Computed values

Task: estimate the scalar-relativistic r2SCAN result for the Na + Ti system (two neutral atoms in free space) (lowest electronic state found, unrestricted calculation).
Answer: total spin squared ⟨S²⟩ at an interatomic distance of 0.125 Å 3.75, total spin squared ⟨S²⟩ at an interatomic distance of 0.15 Å 3.75, total spin squared ⟨S²⟩ at an interatomic distance of 0.2 Å 0.75, total spin squared ⟨S²⟩ at an interatomic distance of 0.25 Å 0.75, total spin squared ⟨S²⟩ at an interatomic distance of 0.3 Å 0.76 and total spin squared ⟨S²⟩ at an interatomic distance of 0.35 Å 0.76